{"formula": "cubic InCdF3", "sg": "Pm-3m, No. 221", "xc": "r2SCAN", "formation energy per atom [eV per atom]": -2.1}